Calculated properties

At the r²SCAN+rVV10 level, wurtzite-type AlN containing Si at 6.25% of cation sites and charge-balancing cation vacancies at 2.08% of cation sites ((0001) growth plane, +2% biaxial strain, one quasi-random Al44Si3N48 simulation cell, free of domain walls) shows a clamped-ion piezoelectric constant e33 of -0.33 C/m², an internal-strain part of the piezoelectric constant e33 of 2.24 C/m² and a clamped-ion elastic constant C33 of 441 GPa. At the optB88-vdW//r²SCAN+rVV10 level, H2 adsorbed on amorphous SiO2 with 4.1 OH per nm², carrying the product of O-H* + Mo(C6H6)2 → O-Mo(C6H6)(C6H6·H)* (1.45 nm² cell) (remark: not checked against measurements; one patch of a glass that a learned potential made; the precursor's own reaction is doubtful; the slab has a lower form) shows a molecular adsorption energy (negative if bound) of -0.11 eV. At the rev-vdW-DF2 level, the reaction Ru(EtCp)2* + O* → Ru(EtCp)* + cyclo[C(CH2CH3)(O)CHCHCHCH]* on Ru(0001) (remark: this method missed its lab check; the path may rise further; only an estimate, as no saddle converged) shows an activation barrier from the separately adsorbed reactants of 1.16 eV. At the PBEsol ΔSCF on r²SCAN+rVV10 geometries level, a C atom (bonded to 3 H and C; C-C 1.54 Å) of intact adsorbed GaEt3 on bare amorphous InGaZnO4 (coverage 0.86 per nm²) (remark: its lab check passed, but had no case like this; one small patch, and a learned potential made the glass; partly dissociated, with a bond stretched by over 18%; at best metastable, as a reacted form is lower) shows a core-level C 1s binding energy (from the vacuum level of the adsorbate-free surface, calibrated to one measured line) of 290.82 eV. At the ωB97M-V//ωB97X-D3(BJ) level, gaseous LaCl2I (name: dichloroiodolanthanum) shows a change in the cation's energy on relaxing from the neutral's geometry of -0.73 eV and a change in the anion's energy on relaxing from the neutral's geometry of -0.16 eV. According to rev-vdW-DF2//PBE0-D3(BJ), the gas-phase reaction ZrCl4 → ZrCl3 + Cl (remark: not checked against measurements) has a reaction enthalpy at 298 K of 484.8 kJ/mol. According to ωB97M-V//ωB97X-D3(BJ), the gas-phase dissociation Zr(OtBu)3⁻ → Zr(OtBu)2 + OtBu⁻ (remark: not checked against measurements; spin-contaminated) has a dissociation energy at 0 K of 3.78 eV. According to CCSD(T)//ωB97X-D3(BJ), the gas-phase reaction HfCl4 + SiH3NHSiH3 → Hf(N(SiH3)2)Cl3 + HCl (second reactant: a molecular model of an imide bridge; surface modeled: silicon nitride) (remark: not checked against measurements; another of the model's groups binds in the highest saddle, which may lie too low; its basis overbinds saddles with such heavy atoms, so the barrier is probably too low) has an activation enthalpy at 298 K (from separated reactants, singlet path) of 55.9 kJ/mol. At the DFT (r2SCAN) level, monoclinic ZrO2 with a (111) twin boundary (remark: not checked against measurements) shows a work of separation to the crystal's plain, relaxed faces of 1.72 J/m² and a work of cleaving the perfect crystal on the boundary's planes of 2.70 J/m². At the ωB97M-V//ωB97X-D3(BJ) level, the breakup of the free negative ion SiH2Cl2⁻ into SiHCl2⁻ and H fragments (remark: not checked against measurements) shows a dissociation energy at 0 K of 1.73 eV. According to PW6B95-D3(BJ)//ωB97X-D3(BJ), the reactant adduct in the vapor-phase ligand-exchange step NbCl5 + Al(C2H5)3 → Nb(C2H5)Cl4 + Al(C2H5)2Cl (spin-zero state) (remark: not checked against measurements) has an enthalpy at 298 K relative to the separated reactants of -47.2 kJ/mol. According to HSE06-D3(BJ)//r²SCAN+rVV10 with a ωB97M-V cluster correction, the reaction BH3(g) → BH2* + H* (dissociative adsorption) at two bonded surface atoms (bare Si and bare Si) on H/Si(110) surface, H-covered everywhere but the reaction site (1.25 nm² supercell) (remark: not checked against measurements) has a reaction energy (from the separated reactants to the product) of -2.12 eV. According to transition-state theory on ωB97M-V//r²SCAN+rVV10, the reaction O-H* + HfCl4 → O-HfCl3* + HCl at a full inhibitor layer of (dimethylamino)trimethylsilane (bound by SiMe3(NMe2) + H* → SiC3H9* + C2H7N; 2.7 per nm²) on OH-terminated amorphous Al2O3 (7.2 OH nm⁻²) (at a gas pressure of 10 Pa, in a 1.11 nm² simulation cell) (remark: not checked against measurements; one patch of a glass that a learned potential made; the slab has a lower form; with estimated vibrations) has a log10 of the net rate per site in s⁻¹, ignoring competing reactions (150 °C) of 2.0, a log10 of the net rate per site in s⁻¹, ignoring competing reactions (250 °C) of 1.3 and a log10 of the net rate per site in s⁻¹, ignoring competing reactions (350 °C) of 0.8. At the r²SCAN ΔSCF on r²SCAN+rVV10 geometries level, a C atom (bonded to H and 2 C, and to 2 W of the surface; one of 2 alike) of intact adsorbed aniline on bare W(110) (coverage 0.88 per nm²) (remark: not checked against measurements) shows a core-level C 1s binding-energy shift (relative to C bonded to H and 2 C in gaseous aniline, 1.39 and 1.39 Å from its heavy neighbours, after adding the adsorbate-free surface's work function) of -0.57 eV, an initial-state part of the C 1s shift (relative to C bonded to H and 2 C in gaseous aniline, 1.39 and 1.39 Å from its heavy neighbours, after adding the adsorbate-free surface's work function) of 2.31 eV and a final-state (screening) part of the C 1s shift (relative to C bonded to H and 2 C in gaseous aniline, 1.39 and 1.39 Å from its heavy neighbours, after adding the adsorbate-free surface's work function) of -2.88 eV. At the LAK on r²SCAN geometries level, an O atom (bonded to 1 In and 3 Zn; 3.06 Å from the defect) at interstitial H (charge +1; as a hydroxyl; nearest metals Zn at 2.5 Å, Zn at 2.5 Å, Zn at 2.6 Å, Zn at 2.6 Å and Zn at 2.6 Å) in non-crystalline In-Zn oxide of metal composition In:Zn = 1:3 (remark: such values missed their lab check; a learned potential made the glass; includes a lasting rearrangement of the glass) shows a quadrupole coupling C_Q of ¹⁷O of 2.53 MHz. At the DD-PBE0 level, one N atom replacing one O atom in a-In2O3 (O site, originally CN = 3 with r(O–In) = 2.02, 2.10, 2.16 Å, E_C − E_F = 0, w.r.t. ½N2 and ½O2) (remark: a learned potential made the glass; not checked against measurements, and a related check on crystals missed; a single hole may be bound too weakly; one site in one model) shows a formation energy (charge 0) of 4.56 eV. At the r²SCAN+rVV10 level, Lu,Ta-codoped polar orthorhombic HfO2 (Pca2₁) with 6.25% Lu and 6.25% Ta on the cation sites (stress-free, single Hf28Lu2Ta2O64 special quasirandom structure, collective polarization reversal through the nonpolar tetragonal intermediate) (remark: this method missed its lab check; real films switch at far lower fields) shows an intrinsic coercive field from the path's steepest slope (forward) of 20.7 MV/cm and an intrinsic coercive field from the path's steepest slope (backward) of 17.8 MV/cm. At the transition-state theory on HSE06-D3(BJ)//r²SCAN+rVV10 level, the reaction [C4H9S]* + MoCl5 → Cl* + [C4H9S]MoCl4 at a full inhibitor layer of butanethiol (bound by BuSH + OH* → C4H9S* + H2O; 5.6 per nm²), less one molecule per cell, on Cu2O(100) with 5.6 bridging OH/nm² (model of native copper oxide) (at a gas pressure of 10 Pa, in a 1.43 nm² simulation cell) (remark: not checked against measurements; from a constrained structure, not a true saddle; its electronic state is in doubt; the products lie above the transition state; with estimated vibrations) shows a log10 of the net rate per site in s⁻¹, ignoring competing reactions (250 °C) of -0.4, a log10 of the net rate per site in s⁻¹, ignoring competing reactions (400 °C) of 0.5 and a log10 of the net rate per site in s⁻¹, ignoring competing reactions (550 °C) of 0.2. At the r²SCAN ΔSCF on r²SCAN+rVV10 geometries level, a C atom (bonded to O and Co, and to Ir of the surface) of intact adsorbed CoCp(CO)2 on pristine iridium (111) substrate (coverage = 0.98/nm2) (remark: not checked against measurements; partly dissociated, with a bond stretched by over 18%; at best metastable, as a reacted form is lower) shows a core-level C 1s binding-energy shift (relative to C bonded to O and Co in gaseous CoCp(CO)2, after adding the adsorbate-free surface's work function) of -1.43 eV, an initial-state part of the C 1s shift (relative to C bonded to O and Co in gaseous CoCp(CO)2, after adding the adsorbate-free surface's work function) of 1.43 eV and a final-state (screening) part of the C 1s shift (relative to C bonded to O and Co in gaseous CoCp(CO)2, after adding the adsorbate-free surface's work function) of -2.86 eV. At the DFT (r2SCAN) level, an O atom (bonded to 3 In and 1 Ga; 3.31 Å from the defect) at an O vacancy holding two H (charge +2; as one H on metal and a hydroxyl; the missing O was bonded to 3 In and 1 Zn; nearest metals Zn at 1.9 Å, In at 2.0 Å, In at 2.3 Å, In at 2.9 Å and Zn at 3.7 Å) in amorphous In-Ga-Zn oxide (In:Ga:Zn = 1:1:2) (remark: not checked against measurements; a learned potential made the glass; without the cell's charged background, about 0.2 eV higher per unit of positive charge; with the core hole its sign may differ) shows an initial-state O 1s binding-energy shift (relative to its element's mean in the defect-free film) of 0.62 eV and an initial-state O 1s binding-energy shift (relative to the same atom without the defect) of -0.09 eV. At the r²SCAN on HSE06 geometries level, a substitutional nickel impurity at the hafnium site (Ni(Hf)) in monoclinic hafnium(IV) oxide (space group P2_1/c) (charge -2, spin 1, about C1 symmetry, nucleus: O with 3 Hf at 2.10 to 2.18 Å and 1 Ni at 2.29 Å, 2.29 Å from the atom with the most spin) (remark: in a test radical the isotropic part was over 25% off the all-electron value) shows an isotropic ¹⁷O hyperfine coupling a of -12.7 MHz and an axial ¹⁷O hyperfine coupling b (A∥ = a + 2b) of -2.85 MHz. According to HISS, a regular Hf-O bond near the interface of HfO2 on Si(001) (1.7 Å into the amorphous HfO2 from interface 1, the upper (001) face of Si against HfO2, total charge 0, reaction: among the atoms of Hf-O + H2, a step that breaks Si-O and H-H and forms Si-H, O-Hf and O-H) (remark: one path at one site in one model; an end point may not be fully relaxed; the path dips below its start; not checked against measurements) has an energy of the initial state relative to the neutral site alone and H2 in the gas of 0.31 eV. According to HSE06-D3//r²SCAN+rVV10, Mo(C6H6)2 adsorbed on diamond(100)-(2×1), with one H on each dimer atom (coverage 0.99 per nm², intact) (remark: not checked against measurements) has an adsorption energy (negative if bound) of -0.54 eV. At the HSE06 ΔSCF level, an O atom (bonded to 3 Si at 1.76 to 1.86 Å; 2.6 Å from the defect's centre; 1.6 Å into the Si from the interface) at interstitial H (charge +1; 0.5 Å into the amorphous SiO2 from the interface) in a stack of SiO2/Si(001) stack compressed biaxially by 1.5% (remark: atoms' shifts narrowly missed their lab check; one small model of the interface; includes a wider rearrangement of the stack) shows a core-level O 1s binding-energy shift (relative to the same atom without the defect) of 2.24 eV.